Simulation summary

| compound | symmetry | system | functional | E_strained − E_unstrained [meV/atom] | shear stress [GPa] |
|---|---|---|---|---|---|
| calcium fluoroberyllate | No. 88 | +5.4% shear deformation between [110] and [001] | r²SCAN | 4.767 | 2.608 |